At the r2SCAN+rVV10 level, AgScTe$_2$ in P$\bar{3}$m1 shows an effective hole mass parallel to the ab plane of 0.19 m_0 and a m$_h$* (∥ c) of 0.59 m_0.